[HSE06 hybrid DFT] LaNi3Zn2 (space group P6/mmm): atomic volume = 15.5 A^3/atom
[PBE0] lithium magnesium bromide Li2MgBr4 (space group Cmmm), +2.25% shear strain between [100] and [001]: calculated min. direct gap = 6.527 eV, strain-induced change in total energy = 0.339 meV per atom, shear stress = 0.203 GPa
[M06-SX] platinum nickel telluride PtNiTe4 (space group P2/m): calculated VBM–CBM gap = 0.00 eV
[HSE06 hybrid DFT] intermetallic W5Mo (space group P4/mmm): softest optical mode frequency at q = 0 (negative if unstable) = 98.69 1/cm
[r2SCAN meta-GGA] KNaTl2Br4 (space group P2/m): harmonic average of the effective mass of holes over crystal directions = 0.893 m₀
[TASK] Al4ScSb3P2 (space group P1): harmonic average of the effective mass of holes over crystal directions = 0.724 m₀
[r2SCAN meta-GGA] Ir3Mg (space group Cmmm): ρ(300 K) = 16.0 uOhm cm
[HSE06 hybrid DFT] Zr2BTe (space group P63/mmc) (remark: without LO-TO splitting): highest Γ-point phonon frequency = 521 1/cm
[rev-vdW-DF2] intermetallic Ag2CuAl3 (space group Cmmm): atomic volume = 16.0 A^3/atom
[GGA-PBEsol] intermetallic Ca2PdPt (space group Fm-3m): electron-phonon coupling constant λ = 0.101, average distance an electron travels between collisions at 300 K = 30.18 nm
[HSE12s] Ga4BP4Sb (space group R3m), at 6 GPa: calculated VBM–CBM gap = 0.00 eV
[GFN1-xTB (tight binding)] Ir (space group R-3m) (remark: without LO-TO splitting): highest Γ-point phonon frequency = 124 1/cm
[SevenNet-l3i5+D3(BJ) (machine-learned potential)] zirconium platinum oxide ZrPtO4 (space group I41md): bulk elastic modulus = 216 GPa
[r2SCAN meta-GGA] hafnium nickel nitride Hf3NiN (space group Cmcm) (remark: without LO-TO splitting): highest Γ-point phonon frequency = 509 1/cm
[GGA-PBEsol] TaAu3 (space group P4/mmm): bulk elastic modulus = 191 GPa
[PET-MAD-S 1.6 (machine-learned potential)] SnGe7Si4 (space group P1): formation enthalpy = 0.03 eV/atom
[HSE06+BSE] AlAgSiSe4 (space group I-4), +1% uniaxial strain along [001]: RI at 589 nm (incl. excitons) = 2.839
[EAM (force field)] intermetallic TaNiCo4 (space group F-43m): Voigt–Reuss–Hill shear modulus = 65.27 GPa, VRH-averaged elastic modulus E = 174.5 GPa, elastic stiffness c11 = 241.8 GPa, elastic stiffness c12 = 146.1 GPa, elastic stiffness c44 = 80.37 GPa, highest zone-center phonon frequency of the computed cell = 467.9 1/cm
[GGA-PBEsol] rubidium lutetium bismuth sulfide Rb2LuBiS4 (space group P2/m), at 4 GPa (remark: without LO-TO splitting): highest Γ-point phonon frequency = 282 1/cm
[HSE06 hybrid DFT] calcium oxide CaO2 (space group Immm): calculated VBM–CBM gap = 4.25 eV
[SCAN] MgTe (space group F-43m), +2.25% shear strain between [001] and [110]: strain-induced change in total energy = 1.034 meV per atom, shear stress = 0.426 GPa
[HISS] intermetallic MnAgZnIn (space group P4mm) (remark: doubtful): D(E) averaged from about 0.2 eV below to about 0.2 eV above EF = 0.246 states/eV per atom
[PET-OMAD-S (machine-learned potential)] ordered AlAs0.5Sb0.5 (space group P-4m2), +1.2% biaxial strain in the (001) plane: softest optical mode frequency at q = 0 (negative if unstable) = 80.16 1/cm, lattice thermal conductivity (κxx + κyy + κzz)/3 at 300 K = 36.51 W/mK, basal-plane (⊥ c) lattice thermal conductivity at T = 300 K = 38.25 W/mK, lattice thermal conductivity parallel to c (300 K) = 33.02 W/mK, lattice thermal conductivity (κxx + κyy + κzz)/3 at 300 K with one isotope per element = 37.08 W/mK
[BEEF-vdW] ordered Ga0.75Al0.25Sb (space group Pmm2): formation enthalpy = -0.16 eV/atom